compound; space group; case; functional; result
α-quartz SiO2; P3221; Al on Si's site next to S on O's site, charge 0, C1 symmetry, atom: the defect's Al, with 3 O and 1 S as neighbours; RPBE at r²SCAN's lattice; single-atom (Einstein) wavenumber (stiffest axis, with all other atoms held) 617 cm-1
4H-SiC; P63mc; O_i-F_i complex, 4H polytype, charge +1, Cs symmetry, atom: the defect's F, with 1 C and 1 Si as neighbours; DFT-r2SCAN; "single-atom (Einstein) wavenumber (stiffest axis, with all other atoms held) 624 cm-1; single-atom (Einstein) wavenumber (middle axis, with all other atoms held) 500 cm-1; single-atom (Einstein) wavenumber (softest axis, with all other atoms held) 439 cm-1"